Calculated properties

When the Ta_{i} defect in PbZrO3 in Pbam is calculated with DD-RSH-CAM (remark: this charge state isn't settled), the distance between Ta and its nearest neighbor O in the +5 charge state is 1.87 angstrom, the distance between Ta and its nearest neighbor O in the +3 charge state is 1.89 angstrom, the distance between Ta and its nearest neighbor O in the +1 charge state is 1.90 angstrom, the distance between Ta and its nearest neighbor O in the -1 charge state is 1.92 angstrom and the distance between Ta and its nearest neighbor O in the -2 charge state is 2.01 angstrom.
We ran HSE06 hybrid DFT on Ta on Si's site in HfSiO4 in I41/amd and found that its distance between Ta and its nearest neighbor O in the -4 charge state is 1.95 angstrom, its tantalum displacement from the lattice site in the -4 charge state is 0.46 angstrom, its distance between Ta and its nearest neighbor O in the -5 charge state is 2.00 angstrom and its tantalum displacement from the lattice site in the -5 charge state is 0.50 angstrom.